First-principles data

formula & system & functional & remark & ⁷¹Ga quadrupole coupling C_Q (eQV_zz/h) [MHz] & EFG asymmetry parameter η \\
\hline
amorphous form of InGaZnO4 & Ga atom (bonded to 5 O; to 4 O without the defect; 2.48 Å from the defect) at interstitial H (charge -1; as a hydroxyl; nearest metals Ga at 2.5 Å, Zn at 2.7 Å, In at 3.0 Å, In at 3.2 Å and Zn at 3.6 Å) & r²SCAN & such values missed their lab check; a learned potential made the glass; metals trap two of the electrons, and in HSE06 such forms are almost never as stable as charge +1; includes a lasting rearrangement of the glass & 21.4 & 0.88 \\